Simulation summary

compound & symmetry & case & functional & remark & result \\
\hline
ZrCr6P4 & P-6m2 & neutral C interstitial, 33-atom cell, from the pure elements & optPBE-vdW & doubtful: it includes the strain energy of another functional's geometry & formation energy 2.2 eV \\
orthorhombic Ca$_{3}$PbH$_{2}$ & #63 & (110) surface, 13.9 Å film & HSE06 & - & electron affinity 2.8 eV \\
tetragonal PdNi$_{2}$Si$_{2}$ & #127 & - & HSE06 & - & elastic constant C33 246.3 GPa; elastic constant C44 72.26 GPa; Poisson's ratio (Hill average) 0.327; longitudinal speed of sound in a polycrystal 6.266 km/s; transverse speed of sound in a polycrystal 3.174 km/s; elastic Debye temperature 464.5 K \\
stannite-type Cu$_{2}$CdSnTe$_{4}$ & - & substitutional Fe on the Cu site, 1 in 8 & r2SCAN+rVV10 & - & net spin moment of the cell 3.074 μB; largest spin moment on one atom 3.017 μB \\
orthorhombic UAu$_{2}$Al$_{2}$ & #67 & (110) surface, 4.3 Å film & MS0 & not the ground state & work function 4.1 eV \\
trigonal RaCoTeO$_{6}$ & #149 & - & r²SCAN & - & lattice constant a 5.070 Å; lattice constant c 6.021 Å \\
Sc2InGa2N5 & C2/m & - & TASK & - & theoretical band gap 2.9 eV \\
hexagonal Hf$_{2}$CrB$_{6}$ & #191 & (10-10) surface, 13.8 Å film & HSE06 & doubtful: it includes the strain energy of another functional's geometry & surface energy 3.3 J/m2 \\
cubic Cs$_{2}$NaTiF$_{6}$ & #225 & (110) surface, 12.3 Å film & r²SCAN & doubtful: the reference from which the result counts may be unsound & surface energy 0.2 J/m2 \\
LaZn2GaGe & P4/nmm & - & HSE12s & - & density of states within about 0.4 eV of the Fermi level 0.170 states/eV per atom \\
hexagonal FrScSe$_{2}$ & #194 & - & GGA-PBEsol & - & shear modulus (Hill average) 25.13 GPa; Young's modulus (Hill average) 62.97 GPa; elastic constant C11 70.67 GPa; elastic constant C12 25.62 GPa; elastic constant C13 24.99 GPa \\
monoclinic Cu$_{2}$HfS$_{3}$ & #11 & (010) surface, 7.3 Å film & r2SCAN+D3(BJ) & - & ionization potential 5.3 eV \\
cubic ScWF$_{6}$ & #225 & neutral interstitial H, 32-atom cell, from the pure elements & PET-MAD-S 1.6 (machine-learned potential) & - & formation energy 2.5 eV \\
Hf10Ga6C & P-31m & (11-20) surface, 7.9 Å film & HISS & - & work function 4.6 eV \\
tetragonal Li$_{2}$Ti$_{2}$Pt$_{2}$AlGa & #99 & - & PET-OMAD-S (machine-learned potential) & - & volume 15 Å³/atom \\
Ge4S2SeTe & Cc & Sb substituting for Te, 1 in 4 & HSE06 & - & theoretical widest gap near the Fermi level 0.618 eV; theoretical gap between filled and empty levels 0.000 eV \\